We ran r²SCAN with HSE06 band edges on a Cd substitutional on Sn (Cd_Sn) in tetragonal rutile tin dioxide (under the most favourable growth conditions for the dopant, Δμ_Cd = -1.52 eV and Δμ_Sn = -3.41 eV relative to the elemental phases) (remark: not checked against measurements) and found that its charge-state 0 formation energy (EF at the VB maximum) is 4.01 eV, its charge-state -1 formation energy (EF at the VB maximum) is 5.33 eV, its charge-state -2 formation energy (EF at the VB maximum) is 7.12 eV and its ΔHf (EF = E_VBM + Eg/2) is 3.91 eV.

We ran detailed balance with unit sticking on optB88-vdW//rev-vdW-DF2 on MoF5 bound to the (001) face of β-Mo2N terminated by both molybdenum and nitrogen (remark: the same calculation in rev-vdW-DF2 missed its lab check on binding energies) and found that its log10(kd/s⁻¹) for desorption at 200 °C is -38.6, its log10(kd/s⁻¹) for desorption at 300 °C is -28.5 and its log10(kd/s⁻¹) for desorption at 400 °C is -21.4.

We ran r2SCAN on a vacant O site (Va_O) in InGaZnO4 (IGZO) in No. 10 (Ga/Zn row ordering, q = +2, O site with d(Ga–O) = 1.94 Å (×1) and d(In–O) = 2.21–2.23 Å (×3)) and found that its Ga Bader charge (one atom, 2.2 Å from the defect center) is 1.86 e, its O Bader charge (one atom, 2.3 Å from the defect center) is -1.29 e, its In Bader charge (one atom, 2.3 Å from the defect center) is 1.91 e, its mean Bader charge on 2 In atoms at 2.4 Å from the defect centre is 1.88 e, its mean Bader charge on 4 O atoms at 2.7 Å from the defect centre is -1.28 e and its O Bader charge (one atom, 2.9 Å from the defect center) is -1.28 e.

We ran r²SCAN+rVV10 on the reaction O-H* + Ru(PhEt)(Et-chd) → O-Ru(PhEt)(Et-chd·H)* (Ru(PhEt)(Et-chd) = (1-ethyl-1,4-cyclohexadiene)(ethylbenzene)ruthenium) at a full inhibitor layer of (dimethylamino)trimethylsilane (bound by SiMe3(NMe2) + H* → SiC3H9* + C2H7N; 2.8 per nm²) on amorphous SiO2 surface bearing 4.1 OH groups per nm² (slab cell with a surface area of 1.45 nm²) (remark: not checked against measurements; a higher saddle may lie on the way; a spectator ligand has slipped on or left its metal; an unconfirmed saddle; crowded by its periodic images; one patch of a glass that a learned potential made; the slab has a lower form) and found that its activation energy from the adsorbed state is 3.60 eV.

We ran transition-state theory on optB88-vdW//r²SCAN+rVV10 on (1-ethyl-1,4-cyclohexadiene)(ethylbenzene)ruthenium adsorbed on a full inhibitor layer of butylphosphonic acid (bound by BuPO3H2 → PC4H10O3* + ½ H2; 5.7 per nm²), less one molecule per cell, on bare (0001) face of ruthenium (slab cell with a surface area of 1.57 nm²) (remark: not checked against measurements; the reference layer relaxed to a lower form; with estimated vibrations) and found that its Arrhenius activation energy of molecular desorption at 250 °C is 0.89 eV, its log10 of the molecular desorption rate constant in s⁻¹ at 150 °C is 8.4, its log10 of the molecular desorption rate constant in s⁻¹ at 250 °C is 10.5 and its log10 of the molecular desorption rate constant in s⁻¹ at 350 °C is 11.8.

When the reaction Al* + 3 F* + 2 H(Me2amd)(g) → Al vacancy + AlF(Me2amd)2(g) + 2 HF(g) (Me2amd = N,N'-dimethylacetamidinate) at a top Al atom (originally bonded to 3 O and 3 F) on fluorinated α-Al2O3(0001) with 15.3 F/nm² (A = 1.37 nm² per surface cell) is calculated with ωB97M-V//r²SCAN+rVV10 (remark: r2SCAN+rVV10 missed its lab check on which materials etch), the overall reaction energy per atom removed is 4.89 eV.

We ran rev-vdW-DF2 on the reaction Ti(N(CH3)2)2CpN* → Ti(N(CH3)2)2(Cp)* + N* on N/Ti-terminated TiN(100) (remark: a much lower path may exist; DFT didn't follow the whole path) and found that its breaking Ti-N bond distance at the TS is 3.13 Å, its abs(ν_imag) at the TS, rigid slab is 115 cm^-1, its q_Bader(ads) at the TS is -0.93 e and its ZPVE correction to the forward barrier height is 0.04 eV.

We ran RPBE//r²SCAN+rVV10 on the removal of one surface atom as Al(g) on bare Al(100) following oxygen adsorption, 0.8 × 10¹⁴ cm⁻² O added (A = 1.27 nm² per surface cell) (remark: not checked against measurements; a rebuilt layer, which a real surface needn't reach; an upper bound) and found that its ΔE_removal at the most favorable site found, with any ligands drawn from the surface is 3.55 eV.

We ran RPBE on rescaled rev-vdW-DF2 geometries on a substitutional aluminum impurity on a host site 0.7 Å below the stepped (211) face of rhodium (remark: the same calculation in rev-vdW-DF2 missed its lab check on pure metals) and found that its E_sub (Al replacing Rh, solid Al and Rh as references) is -2.18 eV and its impurity segregation energy, E(this site) − E(same site type 4.5 Å deep) is -0.50 eV.

We ran HSE06-D3(BJ)//r²SCAN+rVV10 on the etch step *Mg + *OH + HCl(g) → *Mg-Cl + H2O(g) (HCl turning OH into H2O; once the site has reacted with 1 HCl) on clean MgO(100) (1.41 nm² slab model) (remark: not checked against measurements; other bonds change too) and found that its rxn energy (sep. reactants → sep. products, best site found) is 0.36 eV.

When the (20-23)[1-210] symmetric tilt grain boundary in hcp Ti is calculated with RPBE (remark: not checked against measurements), the W_sep is 2.97 J m-2.

We ran PBEsol + Boltzmann transport with a constant relaxation time on Zr2Ir in No. 140 (r2SCAN lattice parameters and atomic positions) (remark: the same calculation in r2SCAN missed its lab check on Hall coefficients for a constant mean free path; the lattice has imaginary phonons at 295 K in one or more functionals; the mean Hall coefficient's sign depends on the scattering that is assumed) and found that its ordinary Hall coefficient R0 at 295 K in a weak field parallel to a (negative for electron-like carriers) is 3.08 ×10⁻¹⁰ m³/C, its ordinary part of the weak-field Hall coefficient at 295 K for H//c (RH < 0 if electron-like) is -4.51 ×10⁻¹⁰ m³/C and its orientationally averaged weak-field ordinary Hall coefficient at 295 K is 0.554 ×10⁻¹⁰ m³/C.

We ran PBEsol on a single Al adatom on the Al-terminated (101) surface of D0_22-Al3V (unreconstructed, termination with the lowest surface energy) (remark: the same calculation in r2SCAN missed its lab check on pure metals' adatoms; this ideal face wouldn't be stable in equilibrium) and found that its migration energy along [010] is 0.91 eV and its barrier height for migration crosswise to [010] is 1.21 eV.

We ran harmonic transition-state theory on optB88-vdW//rev-vdW-DF2 on the reaction Al(hfac)Cl* → AlCl* + hfac* on Al-terminated θ-CuAl2(001) (hfac: hexafluoroacetylacetonate) (remark: the same calculation in rev-vdW-DF2 missed its lab check on barriers; DFT didn't follow the whole path) and found that its base-10 logarithm of the forward reaction rate constant in s⁻¹ at 200 °C is 4.2, its base-10 logarithm of the forward reaction rate constant in s⁻¹ at 300 °C is 5.8 and its base-10 logarithm of the forward reaction rate constant in s⁻¹ at 400 °C is 6.9.

When Pd at a substitutional site (Pd_Cu) in Cu (copper) in No. 225 is calculated with PBEsol + defect scattering theory, the Δρ0/c in the dilute limit is 0.814 μΩ cm per at.%.

When RuO4 adsorbed on bare (111) face of platinum (slab cell with a surface area of 1.07 nm²) is calculated with RPBE//r²SCAN+rVV10 (remark: not checked against measurements; a structure isn't fully relaxed; its electronic state is in doubt), the molecular ΔE_ads (negative for binding) is -0.49 eV.

When the aqueous cleavage of the Si-Si bond of SiH(OSiH3)2-SiH3 (a cluster model of silicon's native oxide) by water (3 further explicit waters, in pure water, associative path) is calculated with ωB97M-V/SMD//B3LYP-D4 (remark: this method missed its lab check; in ωB97M-V/SMD it lies below a neighboring minimum, so is no barrier from that side), the ΔG(separated reactants → TS3) at 25 °C with 2 H transfers in TS3 is 60.9 kJ mol⁻¹.

We ran PBEsol ΔSCF on HSE06 geometries on the mean line of the regular O atoms inside the amorphous Al2O3 in a stack of amorphous Al2O3 on the (001) surface of bixbyite In2O3 (remark: one small model of the interface; includes this model's interface dipole) and found that its core-level O 1s binding-energy shift (relative to the mean line inside the bixbyite In2O3) is 1.05 eV.

When the product complex (PC) for the ligand exchange Ga(CH3)3(g) + AlCl3(g) → Ga(CH3)2Cl(g) + Al(CH3)Cl2(g) (spin singlet) is calculated with r²SCAN-D4//ωB97X-D3(BJ) (remark: not checked against measurements), the H − H(separated reactants) at 298 K is -142.0 kJ mol⁻¹.

When the reaction Si2H5* + H* → SiH2* + SiH4(g) (elimination from an adsorbed fragment; the group's SiH3 leaves with the other site's H) at neighbouring atoms of two dimers in one row (Ge-Si2H5 and Ge-H) on otherwise hydrogen-covered silicon (001)-(2×1) surface (lateral cell area of 2.36 nm²) is calculated with transition-state theory on rev-vdW-DF2//r²SCAN+rVV10 (remark: not checked against measurements), the base-10 logarithm of the barrier-crossing rate constant in s⁻¹ at 400 °C is -2.3, the base-10 logarithm of the barrier-crossing rate constant in s⁻¹ at 600 °C is 1.4, the base-10 logarithm of the barrier-crossing rate constant in s⁻¹ at 800 °C is 3.8 and the base-10 logarithm of the barrier-crossing rate constant in s⁻¹ at 1000 °C is 5.4.

We ran harmonic transition-state theory on r²SCAN+rVV10//rev-vdW-DF2 on the dissociation of SiHBr* into SiBr* and H* on Si-terminated hexagonal MoSi2(10-11) (remark: the same calculation in rev-vdW-DF2 missed its lab check on barriers) and found that its base-10 logarithm of the forward reaction rate constant in s⁻¹ at 200 °C is 13.0, its base-10 logarithm of the forward reaction rate constant in s⁻¹ at 300 °C is 13.1, its base-10 logarithm of the forward reaction rate constant in s⁻¹ at 400 °C is 13.1 and its log10 of the reverse rate constant in s⁻¹ at 300 °C, per site at unit coverages is 7.8.

We ran r²SCAN-D4//ωB97X-D3(BJ) on gaseous Zr(OH) (name: hydroxozirconium) (remark: not checked against measurements) and found that its vertical IE is 6.02 eV, its adiabatic ionization energy is 6.00 eV, its vertical EA is 0.47 eV, its adiabatic electron affinity (AEA) is 0.61 eV and its VDE of the anion is 0.72 eV.

We ran r2SCAN on the F–Al complex (F_O–Al_Hf) in ordered Hf0.5Zr0.5O2 in No. 7 (ordered alloy, ground-state structure in each charge state) (remark: one charge would lose its carrier to a band; not checked against measurements) and found that its trap level Et − Ev (-1/-2) is 4.65 eV, its pressure coefficient of ε(-1/-2) − EV is 17 meV/GPa and its pressure derivative of the (-1/-2) level depth below the conduction-band minimum is -4 meV/GPa.

We ran HSE06 on interstitial Al in bixbyite In2O3 in Ia-3 (in the lowest form on its migration path) (remark: not checked against measurements) and found that its minimum eigenvalue of the elastic dipole tensor P(q = +3), electron chemical potential at the VBM (positive for a defect that expands the host) is 19.9 eV, its intermediate principal value of the force dipole tensor (elastic dipole, positive for dilation of the crystal) in the +3 charge state, EF at the valence band top is 21.5 eV and its P1 in the +3 charge state for EF = Ev (elastic dipole principal values ordered P1 ≥ P2 ≥ P3, positive for dilatation of the crystal) is 25.0 eV.